DFT results

## InSb (F-43m) with Sn on 3.12% of the In sites (4.5×10²⁰ cm⁻³), periodic array of neutral dopants, at the undoped r2SCAN+rVV10 lattice, no spin-orbit coupling
LAK on r2SCAN geometries results
remark: the same calculation in HSE06 missed its lab check; the sampled k-points may miss some valleys
electron optical effective mass: 0.173 m_e
ω_p (unscreened): 1.89 eV